Computed values

Task: estimate the GGA-PBEsol result for AlB7N8 in P3m1 (+1% biaxial strain in the (0001) plane, other dimensions held).
Answer: E_strained − E_unstrained 3.403 meV atom⁻¹ and average in-plane stress (tensile positive) 8.799 GPa

Task: estimate the GGA-PBEsol result for sodium zinc arsenate in I-4 (+1% uniaxial strain along [100]).
Answer: E_strained − E_unstrained 0.159 meV atom⁻¹ and axial stress under uniaxial loading (tensile positive) 0.356 GPa

Task: estimate the GGA-PBEsol result for Al2N3Sc in P-6m2 (-1.5% uniaxial strain along [1-100]).
Answer: E_strained − E_unstrained 1.207 meV atom⁻¹ and axial stress under uniaxial loading (tensile positive) -2.223 GPa

Q: What does r²SCAN+D4 give for magnesium sesquicarbide in C2/m (+1.2% uniaxial strain along [001])?
A: The E_strained − E_unstrained is 0.391 meV atom⁻¹ and the axial stress under uniaxial loading (tensile positive) is 0.980 GPa.

Q: What does PET-OMat-S (machine-learned potential) give for delafossite cuprous aluminate in R-3m (+1.6% uniaxial strain along [11-20])?
A: The E_strained − E_unstrained is 1.953 meV atom⁻¹ and the axial stress under uniaxial loading (tensile positive) is 3.786 GPa.

Q: What does AM05 give for cassiterite (tin dioxide) (+1.6% uniaxial strain along [110])?
A: The E_strained − E_unstrained is 2.803 meV atom⁻¹ and the axial stress under uniaxial loading (tensile positive) is 4.911 GPa.

Q: What does HSE06 hybrid DFT give for BC8 silicon (+5.4% shear strain between [001] and [110])?
A: The E_strained − E_unstrained is 12.30 meV atom⁻¹ and the shear component of the stress tensor is 4.033 GPa.

Task: estimate the rigid-ion Morse (force field) result for Al2O5Zr in Cmcm (+1% biaxial strain in the (001) plane).
Answer: E_strained − E_unstrained 2.367 meV atom⁻¹ and average in-plane stress (tensile positive) 3.344 GPa